First-principles data

According to PBE0@PBE, ordered Mg0.5Zn0.5O in R-3m, rhombohedral (-0.8% (0001) biaxial strain) has a calculated band-gap energy of 4.94 eV. As measured, Mg0.5Zn0.5O (alloy) has a band gap of 4.5 eV (film, metastable solid solution).